SnGe7Si4 [Pm], neutral Ge vacancy (site 2 of 7), 24-atom cell, from the pure elements
functional: PET-OMat-S (machine-learned potential)
remark: doubtful: a label or description may not fit the structure that was computed
formation enthalpy: 2.34 eV

Ga2Ba3Si2 [Immm], neutral argon in an interstitial position (Ar_i), 35-atom supercell, referenced to the pure elements
functional: PET-OMat-S (machine-learned potential)
formation enthalpy: 1.22 eV

U2Cs2O7 [C2/m], neutral oxygen vacancy (V_O) (3-fold site), 33-atom supercell, referenced to the pure elements
functional: MACE-MPA-0+D3(BJ) (machine-learned potential)
formation enthalpy: 4.44 eV

Rb2KCu3As2 [R-3m], neutral K-on-Rb antisite, 32-atom cell, from the pure elements
functional: r2SCAN+SOC
formation enthalpy: -0.13 eV

AgMg2GeTe4 [I-42m], neutral germanium vacancy (V_Ge), 32-atom supercell, referenced to the pure elements
functional: PET-MAD-S 1.6 (machine-learned potential)
formation enthalpy: 0.27 eV

Ca2AgAl7 [P4mm], neutral Al-on-Ag antisite, 40-atom cell, from the pure elements
functional: PBEsol
remark: doubtful
formation enthalpy: 0.63 eV

ordered BiSbSe0.5Te2.5 [C2/m], neutral bismuth vacancy (V_Bi), 30-atom supercell, referenced to the pure elements
functional: rVV10
formation enthalpy: 2.43 eV

Pd3IrNb4Si4 [Pm], neutral silicon vacancy (V_Si) (site 4 of 4), 24-atom supercell, referenced to the pure elements
functional: r2SCAN
formation enthalpy: 3.02 eV

ordered In0.125Ga0.625Al0.25N [P-4m2], neutral nitrogen vacancy (V_N) (next to 1 Al, 2 Ga and 1 In), 32-atom supercell, referenced to the pure elements
functional: optB88-vdW
remark: doubtful: it includes the strain energy of another functional's geometry
formation enthalpy: 3.48 eV

AlCrLa3S7 [P63], neutral lanthanum vacancy (V_La), 24-atom supercell, referenced to the pure elements
functional: HSE06
remark: doubtful: it includes the strain energy of another functional's geometry
formation enthalpy: 7.31 eV

AgMgP [F-43m], neutral magnesium vacancy (V_Mg), 24-atom supercell, referenced to the pure elements
functional: MACE-MPA-0 (machine-learned potential)
formation enthalpy: 1.54 eV

CuAl7 [P1], neutral Al vacancy (next to 11 Al and 1 Cu), 32-atom cell, Cu-rich
functional: r2SCAN
formation enthalpy: 0.61 eV